DFT results

W4Nb [I4/m, No. 87] (slab: large) was studied in RPBE (remark: +2.95 eV on another face), where its DFT-RPBE ΔΔE_ads(C − O) equals 2.38 eV.
W8Ta [I4/mmm, No. 139] was studied in RPBE (remark: +2.36 eV on another face), where its DFT-RPBE ΔΔE_ads(C − O) equals 2.98 eV.